InGaZnO4 (amorphous, quench rate = 270 K/ps), In atom (neighbours O at 2.02, 2.10, 2.12, 2.14 and 2.43 Å; nearest metal Zn at 2.89 Å; 2.45 Å from the defect) at an O vacancy (charge +2; the missing O was bonded to 2 In and 1 Zn; nearest metals Zn at 2.0 Å, In at 2.5 Å, In at 2.6 Å, Zn at 2.8 Å and Zn at 3.0 Å)
functional: LAK ΔSCF on r2SCAN geometries
remark: not checked against measurements; a learned potential made the glass; includes a lasting rearrangement of the glass; without the cell's charged background, about 0.2 eV higher per unit of positive charge
In 3d binding energy relative to the average for indium in the defect-free film: 0.16 eV

bixbyite In2O3 (space group Ia-3), N on O's site, charge -1, atom: In with 1 N at 2.14 Å and 5 O at 2.16 to 2.30 Å, 2.1 Å from the defect
functional: HSE06 ΔSCF on r2SCAN geometries
remark: such values missed their lab check, which had only other elements
In 3d BE shift referenced to the same crystallographic site in the pristine host: -0.74 eV
In 3d core-level binding energy shift relative to the average over In sites in the perfect crystal: -0.73 eV